First-principles data

| formula | symmetry | method | remark | result | experiment |
|---|---|---|---|---|---|
| monoclinic niobium tin platinum selenide NbSn2PtSe8 | P2/m, No. 10 | r2SCAN+D3(BJ) | - | theoretical density 6.472 g/cc; mean distance to the closest neighbouring atom 2.581 Å; cell parameter a 6.025 Å; b 7.446 Å; unit cell dimension c 6.618 Å; conventional unit-cell parameter β 90.27 degrees | - |
| BaAl2S4 | I422 | r2SCAN | - | theoretical density 2.952 g/cc; mean distance to the closest neighbouring atom 2.407 Å; cell parameter a 7.812 Å; unit cell dimension c 5.890 Å; mean Ba-site bond distance (CN = 8) 3.301 Å | - |
| tetragonal ScPt2 intermetallic | I4/mmm, No. 139 | r2SCAN | - | theoretical density 14.22 g/cc; cell parameter a 3.350 Å; unit cell dimension c 9.050 Å; mean Sc-site bond distance (CN = 10) 2.834 Å | - |
| MgCd4Te5 | I-4 | r2SCAN | - | theoretical density 5.284 g/cc; mean distance to the closest neighbouring atom 2.818 Å; cell parameter a 10.34 Å; unit cell dimension c 6.539 Å; mean Te-site bond distance (CN = 4) 2.831 Å | - |
| triclinic InPS2Se2 | P1, No. 1 | r2SCAN | - | theoretical density 3.783 g/cc; mean distance to the closest neighbouring atom 2.178 Å; cell parameter a 5.896 Å; b 5.897 Å; unit cell dimension c 6.148 Å; mean In-site bond distance (CN = 4) 2.564 Å | - |
| orthorhombic zirconium titanium carbide ZrTi2C | Cmmm, No. 65 | r2SCAN | - | theoretical density 5.184 g/cc; mean distance to the closest neighbouring atom 2.158 Å; cell parameter a 4.705 Å; b 8.760 Å; unit cell dimension c 3.093 Å; mean C-site bond distance (CN = 6) 2.179 Å | - |
| tetragonal cesium azide | P4/mmm, No. 123 | r2SCAN | - | theoretical density 3.185 g/cc; mean distance to the closest neighbouring atom 1.708 Å; cell parameter a 3.999 Å; unit cell dimension c 5.703 Å; mean Cs-site bond distance (CN = 8) 3.283 Å | CsN3 (I4/mcm): density = 3.5 g/cm³ (approximate) |
| monoclinic Ag2In2Se3Te3Zr2 | Pm, No. 6 | r2SCAN | - | theoretical density 6.092 g/cc; mean distance to the closest neighbouring atom 2.810 Å; cell parameter a 8.952 Å; b 4.098 Å; unit cell dimension c 9.700 Å; conventional unit-cell parameter β 107.2 degrees | - |
| trigonal cesium tantalum bismuth oxide Cs3Ta2BiO9 | P-3m1, No. 164 | HSE06 | - | theoretical density 8.619 g/cc; mean distance to the closest neighbouring atom 2.215 Å; cell parameter a 5.869 Å; unit cell dimension c 7.191 Å; mean Cs-site bond distance (CN = 12) 2.936 Å | - |
| Ta2Ti3CN4 | P-6m2 | PBEsol | - | theoretical density 9.387 g/cc; mean distance to the closest neighbouring atom 2.166 Å; cell parameter a 2.921 Å; unit cell dimension c 13.73 Å; mean Ti-site bond distance (CN = 6) 2.151 Å | - |
| Ca2AuCu3 | Cm | r2SCAN | - | theoretical density 6.756 g/cc; mean distance to the closest neighbouring atom 2.672 Å; cell parameter a 10.27 Å; b 4.365 Å; unit cell dimension c 7.059 Å; conventional unit-cell parameter β 133.4 degrees | - |
| cubic NbPtIr4 intermetallic | F-43m, No. 216 | r2SCAN | - | theoretical density 18.61 g/cc; mean distance to the closest neighbouring atom 2.697 Å; cell parameter a 7.225 Å; mean Ir-site bond distance (CN = 6) 2.554 Å | - |
| triclinic As8Ge4Mg3Zn | P1, No. 1 | HSE06 | - | theoretical density 4.391 g/cc; mean distance to the closest neighbouring atom 2.462 Å; cell parameter a 6.701 Å; b 7.005 Å; unit cell dimension c 8.283 Å; average distance from Zn to its 4 nearest neighbors 2.509 Å | - |
| PbHg4Te5 | Imm2 | HSE06 | - | theoretical density 7.259 g/cc; mean distance to the closest neighbouring atom 2.867 Å; cell parameter a 4.672 Å; b 24.23 Å; unit cell dimension c 6.659 Å; mean Te-site bond distance (CN = 4) 2.911 Å | - |
| orthorhombic VW intermetallic | Amm2, No. 38 | r2SCAN | - | theoretical density 13.36 g/cc; mean distance to the closest neighbouring atom 2.647 Å; cell parameter a 4.353 Å; b 6.157 Å; unit cell dimension c 8.710 Å; mean V-site bond distance (CN = 14) 2.841 Å | - |
| tetragonal TaRuRhAl intermetallic | I-4m2, No. 119 | r2SCAN | - | theoretical density 11.64 g/cc; mean distance to the closest neighbouring atom 2.681 Å; cell parameter a 4.191 Å; unit cell dimension c 6.688 Å; mean Ru-site bond distance (CN = 12) 2.775 Å | - |
| GaPSSe3 | P1 | r2SCAN | - | theoretical density 3.972 g/cc; mean distance to the closest neighbouring atom 2.177 Å; cell parameter a 5.759 Å; b 5.852 Å; unit cell dimension c 6.108 Å; mean Ga-site bond distance (CN = 4) 2.398 Å | - |
| rhombohedral lithium strontium arsenide Li4SrAs2 | R-3m, No. 166 | r2SCAN | - | theoretical density 3.288 g/cc; mean distance to the closest neighbouring atom 2.673 Å; cell parameter a 4.394 Å; unit cell dimension c 24.03 Å; mean As-site bond distance (CN = 7) 2.670 Å | - |
| rhombohedral BSi | R3m, No. 160 | r2SCAN | - | theoretical density 3.176 g/cc; mean distance to the closest neighbouring atom 1.943 Å; cell parameter a 2.961 Å; unit cell dimension c 16.07 Å; avg. 1NN shell distance (Si site) 2.299 Å | - |
| WTaSi2 | P-6m2 | r2SCAN | - | theoretical density 11.35 g/cc; mean distance to the closest neighbouring atom 2.548 Å; cell parameter a 3.098 Å; unit cell dimension c 7.408 Å; mean Ta-site bond distance (CN = 6) 2.630 Å | - |
| Ba2La2NaAgS6 | Amm2 | HSE06 | - | theoretical density 4.505 g/cc; mean distance to the closest neighbouring atom 2.718 Å; cell parameter a 10.85 Å; b 4.298 Å; unit cell dimension c 13.85 Å; average distance from Ag to its 4 nearest neighbors 2.562 Å | - |
| cubic TaNb2 intermetallic | Fd-3m, No. 227 | r2SCAN | doubtful | theoretical density 10.97 g/cc | - |
| rhombohedral Br6Na2PTl | R-3, No. 148 | r2SCAN | - | theoretical density 3.817 g/cc; mean distance to the closest neighbouring atom 2.734 Å; cell parameter a 7.109 Å; unit cell dimension c 22.69 Å; mean Na-site bond distance (CN = 6) 2.949 Å | - |
| trigonal scandium titanium nitride ScTi2N3 | P-3m1, No. 164 | r2SCAN | - | theoretical density 5.047 g/cc; mean distance to the closest neighbouring atom 2.143 Å; cell parameter a 3.051 Å; unit cell dimension c 7.459 Å; mean Ti-site bond distance (CN = 6) 2.132 Å | - |
| Ag4SiGeTe6 | Cm | r2SCAN | - | theoretical density 5.799 g/cc; mean distance to the closest neighbouring atom 2.625 Å; cell parameter a 7.777 Å; b 13.16 Å; unit cell dimension c 7.778 Å; conventional unit-cell parameter β 111.0 degrees | - |
| monoclinic S2SeTeZn4 | C2/m, No. 12 | r2SCAN | - | theoretical density 5.829 g/cc; mean distance to the closest neighbouring atom 2.527 Å; cell parameter a 12.50 Å; b 3.676 Å; unit cell dimension c 6.682 Å; conventional unit-cell parameter β 99.08 degrees | - |
| monoclinic Au2CaSSiTe3 | Cm, No. 8 | r2SCAN | - | theoretical density 6.359 g/cc; mean distance to the closest neighbouring atom 2.455 Å; cell parameter a 9.633 Å; b 8.861 Å; unit cell dimension c 7.055 Å; conventional unit-cell parameter β 130.5 degrees | - |
| monoclinic potassium gold cadmium sulfide KAuCdS2 | P2/c, No. 13 | r2SCAN | - | theoretical density 5.229 g/cc; mean distance to the closest neighbouring atom 2.556 Å; cell parameter a 7.001 Å; b 5.407 Å; unit cell dimension c 7.153 Å; conventional unit-cell parameter β 104.6 degrees | - |
| monoclinic barium copper silver oxide Ba2CuAgO3 | Cm, No. 8 | r2SCAN | - | theoretical density 5.345 g/cc; mean distance to the closest neighbouring atom 2.056 Å; cell parameter a 13.66 Å; b 4.057 Å; unit cell dimension c 5.766 Å; conventional unit-cell parameter β 106.1 degrees | - |
| rhombohedral potassium gold phosphide K3Au3P2 | R-3m, No. 166 | r2SCAN | - | theoretical density 5.959 g/cc; mean distance to the closest neighbouring atom 2.765 Å; cell parameter a 6.164 Å; unit cell dimension c 19.57 Å; mean Au-site bond distance (CN = 2) 2.402 Å | - |
| CrPb3SeTe3 | R3m | r2SCAN | - | theoretical density 7.746 g/cc; mean distance to the closest neighbouring atom 3.055 Å; cell parameter a 4.382 Å; unit cell dimension c 43.91 Å; mean Cr-site bond distance (CN = 6) 2.926 Å | - |
| trigonal FH2K3 | P-3m1, No. 164 | r2SCAN | - | theoretical density 1.819 g/cc; mean distance to the closest neighbouring atom 2.745 Å; cell parameter a 3.904 Å; unit cell dimension c 9.565 Å; mean K-site bond distance (CN = 6) 2.762 Å | - |